clean amorphous Al2O3, S atom (in C2H5S; bonded to C, and to Al of the surface) of reacted EtSH (split into C2H5S (on Al) and H (on O)), surface coverage 0.90 nm⁻² | r2SCAN+rVV10 (remark: one small patch, and a learned potential made the glass; other products may be lower) | length of the S–C bond: 1.84 angstrom | S–Al(surf) bond length: 2.20 angstrom | z coordinate relative to the highest non-hydrogen atom of the slab without adsorbate: 2.0 angstrom